Computed values

The reaction Al(acac)2* + F* + Hacac(g) → Al(acac)3* + HF(g) at a top Al atom (originally bonded to 5 F) on α-AlF$_3$(01-12) at the pentacoordinated surface site (cell area 1.92 nm²) was studied in ωB97M-V//r²SCAN+rVV10 (remark: not checked against measurements; a state may be metastable), where its energy of reaction for ligand uptake equals 1.37 eV.
Within ωB97M-V//r²SCAN+rVV10, the reaction Hf(acac)2* + F* + Hacac(g) → Hf(acac)3* + HF(g) at a top Hf atom (originally bonded to 6 F) on amorphous HfF4 (1.39 nm² cell) (remark: not checked against measurements; a state may be metastable; crowded by its periodic images; includes a rearrangement of the surface; one site of one small amorphous model) is found to have an energy of reaction for ligand uptake of 0.24 eV.